Simulation summary

CoNi8 (I4/mmm)
functional: EAM (force field)
C44: 121.9 GPa
Poisson's ratio (Voigt–Reuss–Hill average): 0.299
longitudinal wave velocity of the polycrystalline aggregate: 5.707 km s⁻¹
v_t (polycrystal): 3.054 km s⁻¹
Debye temperature from elastic wave velocities: 457.6 K

Lu4O9Sr3 (R32)
functional: MACE-MPA-0+D3(BJ) (machine-learned potential)
C44: 46.07 GPa
Poisson's ratio (Voigt–Reuss–Hill average): 0.292
longitudinal wave velocity of the polycrystalline aggregate: 5.147 km s⁻¹
v_t (polycrystal): 2.790 km s⁻¹
Debye temperature from elastic wave velocities: 374.5 K

Al6CuLa2Si (P4mm)
functional: GGA-PBEsol
C44: 48.66 GPa
Poisson's ratio (Voigt–Reuss–Hill average): 0.301
longitudinal wave velocity of the polycrystalline aggregate: 5.459 km s⁻¹
v_t (polycrystal): 2.912 km s⁻¹
Debye temperature from elastic wave velocities: 360.0 K

SSeTe2Zn4 (I-42m)
functional: Stillinger-Weber (force field)
C44: 37.48 GPa
Poisson's ratio (Voigt–Reuss–Hill average): 0.324
longitudinal wave velocity of the polycrystalline aggregate: 4.909 km s⁻¹
v_t (polycrystal): 2.507 km s⁻¹
Debye temperature from elastic wave velocities: 286.4 K

Ga4N5Sc (I4/m)
functional: PET-MAD-S 1.6 (machine-learned potential)
C44: 187.1 GPa
Poisson's ratio (Voigt–Reuss–Hill average): 0.249
longitudinal wave velocity of the polycrystalline aggregate: 8.018 km s⁻¹
v_t (polycrystal): 4.634 km s⁻¹
Debye temperature from elastic wave velocities: 716.9 K

BaO8Sb2Sn (P-3m1)
functional: GGA-PBEsol
C44: 10.98 GPa
Poisson's ratio (Voigt–Reuss–Hill average): 0.352
longitudinal wave velocity of the polycrystalline aggregate: 4.210 km s⁻¹
v_t (polycrystal): 2.010 km s⁻¹
Debye temperature from elastic wave velocities: 257.8 K

AsKNa2 (Fm-3m)
functional: LDA
C44: 20.16 GPa
Poisson's ratio (Voigt–Reuss–Hill average): 0.237
longitudinal wave velocity of the polycrystalline aggregate: 4.116 km s⁻¹
v_t (polycrystal): 2.417 km s⁻¹
Debye temperature from elastic wave velocities: 280.1 K

AlAs3Bi3In5 (P3m1)
functional: PET-MAD-S 1.6 (machine-learned potential)
C44: 19.94 GPa
Poisson's ratio (Voigt–Reuss–Hill average): 0.295
longitudinal wave velocity of the polycrystalline aggregate: 3.430 km s⁻¹
v_t (polycrystal): 1.849 km s⁻¹
Debye temperature from elastic wave velocities: 193.3 K

AuLa2Sb (P4/mmm)
functional: PET-OMat-S (machine-learned potential)
C44: 20.81 GPa
Poisson's ratio (Voigt–Reuss–Hill average): 0.364
longitudinal wave velocity of the polycrystalline aggregate: 3.074 km s⁻¹
v_t (polycrystal): 1.420 km s⁻¹
Debye temperature from elastic wave velocities: 155.0 K

BeHgS5Zn3 (R3m)
functional: PET-OMat-S+D3(BJ) (machine-learned potential)
C44: 25.97 GPa
Poisson's ratio (Voigt–Reuss–Hill average): 0.322
longitudinal wave velocity of the polycrystalline aggregate: 4.851 km s⁻¹
v_t (polycrystal): 2.486 km s⁻¹
Debye temperature from elastic wave velocities: 308.1 K

As4BePbSiZn (I-4)
functional: MACE-MPA-0 (machine-learned potential)
C44: 29.19 GPa
Poisson's ratio (Voigt–Reuss–Hill average): 0.334
longitudinal wave velocity of the polycrystalline aggregate: 4.177 km s⁻¹
v_t (polycrystal): 2.088 km s⁻¹
Debye temperature from elastic wave velocities: 244.9 K

Au4HfMgZn2 (P4/mmm)
functional: MACE-MPA-0 (machine-learned potential)
C44: 44.71 GPa
Poisson's ratio (Voigt–Reuss–Hill average): 0.390
longitudinal wave velocity of the polycrystalline aggregate: 3.251 km s⁻¹
v_t (polycrystal): 1.382 km s⁻¹
Debye temperature from elastic wave velocities: 179.1 K

GaNbPd (P-6m2)
functional: PET-OMat-S (machine-learned potential)
C44: 71.45 GPa
Poisson's ratio (Voigt–Reuss–Hill average): 0.310
longitudinal wave velocity of the polycrystalline aggregate: 5.288 km s⁻¹
v_t (polycrystal): 2.777 km s⁻¹
Debye temperature from elastic wave velocities: 366.4 K

AgAuPdSr (I-4m2)
functional: PET-MAD-S 1.6 (machine-learned potential)
C44: 15.83 GPa
Poisson's ratio (Voigt–Reuss–Hill average): 0.423
longitudinal wave velocity of the polycrystalline aggregate: 2.938 km s⁻¹
v_t (polycrystal): 1.070 km s⁻¹
Debye temperature from elastic wave velocities: 131.9 K

NbRu5Si4 (P4/mmm)
functional: GGA-PBEsol
C44: 67.14 GPa
Poisson's ratio (Voigt–Reuss–Hill average): 0.340
longitudinal wave velocity of the polycrystalline aggregate: 6.623 km s⁻¹
v_t (polycrystal): 3.261 km s⁻¹
Debye temperature from elastic wave velocities: 464.7 K

AuGaSe2 (P4_2/m)
functional: PET-OMat-S (machine-learned potential)
C44: 2.52 GPa
Poisson's ratio (Voigt–Reuss–Hill average): 0.256
longitudinal wave velocity of the polycrystalline aggregate: 1.513 km s⁻¹
v_t (polycrystal): 0.867 km s⁻¹
Debye temperature from elastic wave velocities: 87.95 K